{"formula": "trigonal BaSn2F6", "sg": "P-3m1", "xc": "GGA-PBE", "formation energy [eV/atom]": -2.8}
{"formula": "LiNbO3", "sg": "C2/m", "xc": "HSE06 hybrid DFT", "calculated band gap [eV]": 3.5, "experiment": "LiNbO3 (R3c): optical gap = 3.68 eV (direct, stoichiometric composition)"}